Calculated properties

glassy InGaZnO₄, O atom (bonded to 1 In, 2 Ga and 1 Zn; 2.90 Å from the defect) at an O vacancy holding two H (charge +2; as one H on metal and a hydroxyl; the missing O was bonded to 2 In, 1 Ga and 1 Zn; nearest metals In at 2.0 Å, Zn at 2.1 Å, Ga at 2.3 Å, In at 2.8 Å and Zn at 3.2 Å); r²SCAN (remark: not checked against measurements; a learned potential made the glass; without the cell's charged background, about 0.2 eV higher per unit of positive charge; with the core hole its sign may differ); initial-state oxygen 1s core-electron binding energy minus its mean value in the film without defects: 0.17 eV; defect-induced initial-state shift in the O 1s binding energy of the same atom: 0.27 eV